Computed values

| formula | space group | theory | lowest zone-center optical phonon frequency (negative if imaginary) [1/cm] |
|---|---|---|---|
| Cd5HgSTe5 | No. 8 | Stillinger-Weber (force field) | 45.07 |